According to PBEsol on HSE06 geometries, Ge on a lattice site next to Se on a lattice site in silicon-I (charge +1, spin 1/2, about C3v symmetry, nucleus: Se with 3 Si at 2.49 to 2.51 Å and 1 Ge at 2.66 Å, part of the defect, 2.66 Å from the atom with the most spin) (remark: probably depends on the cell's size) has a net spin on the atom (in its Voronoi cell) of 0.039 electrons.

According to PBEsol on HSE06 geometries, Sc on Zr's site next to Ti on Zr's site in monoclinic ZrO2 [P21/c] (charge 0, spin 1/2, about C1 symmetry, nucleus: Sc with 7 O at 2.12 to 2.34 Å, part of the defect, 2.19 Å from the atom with the most spin) (remark: a lower, rearranged state exists) has a net spin on the atom (in its Voronoi cell) of -0.008 electrons.

According to HSE06, a Cr dopant on a Sn site in rutile tin dioxide [P4_2/mnm, #136] (charge +1, spin 1/2, about D2h symmetry, nucleus: Sn with 6 O at 2.04 to 2.12 Å, 3.17 Å from the atom with the most spin, mean of 2 alike) (remark: the ground state is unsure) has a net spin on the atom (in its Voronoi cell) of 0.010 electrons, a net s spin on the atom (in its PAW sphere) of 0.008 electrons, a net p spin on the atom (in its PAW sphere) of 0.006 electrons and a net d spin on the atom (in its PAW sphere) of 0.002 electrons.

According to r²SCAN on HSE06 geometries, a vanadium dopant on a Ti site in anatase (titanium dioxide) (charge +2, spin 1/2, about C1 symmetry, nucleus: Ti with 6 O at 1.84 to 2.07 Å, 2.07 Å from the atom with the most spin) (remark: a lower, rearranged state exists) has a net spin on the atom (in its Voronoi cell) of -0.025 electrons.

According to HSE06, Lu on Hf's site next to S on O's site in monoclinic HfO2 [P21/c] (charge 0, spin 1/2, on the O site with 3 Hf at a mean 2.08 Å, about C1 symmetry, nucleus: Hf with 6 O at 2.05 to 2.23 Å and 1 S at 2.44 Å, 2.44 Å from the atom with the most spin) (remark: this charge is never the stable one) has a net spin on the atom (in its Voronoi cell) of 0.010 electrons, a net p spin on the atom (in its PAW sphere) of 0.001 electrons and a net d spin on the atom (in its PAW sphere) of 0.006 electrons.

According to r²SCAN on HSE06 geometries, a C dopant on an O site next to a Mg dopant on a Hf site in ordered Hf0.5Zr0.5O2 [Pc, #7] (polar orthorhombic phase, Hf and Zr in alternate (001) planes, charge -1, spin 1/2, on the O site with 2 Hf and 1 Zr at a mean 2.11 Å, about C1 symmetry, nucleus: Hf with 6 O at 2.10 to 2.38 Å and 1 C at 2.21 Å, 2.21 Å from the atom with the most spin) has a net spin on the atom (in its Voronoi cell) of 0.051 electrons.

At the DD-PBE0 on HSE06 geometries level, a Mo dopant on a Si site in 4H-silicon carbide [P6_3mc, #186] (4H polytype, charge -1, spin 3/2, on the quasi-cubic site of Si, about Cs symmetry, nucleus: Si with 4 C at 1.85 to 1.91 Å, 3.16 Å from the atom with the most spin, mean of 2 alike) shows a net spin on the atom (in its Voronoi cell) of 0.035 electrons.

At the DD-PBE0 on HSE06 geometries level, a Zr dopant on a Ga site in cubic gallium arsenide (charge 0, spin 1/2, about D2 symmetry, nucleus: Ga with 4 As at 2.45 Å, 8.03 Å from the atom with the most spin, mean of 4 alike) shows a net spin on the atom (in its Voronoi cell) of 0.001 electrons.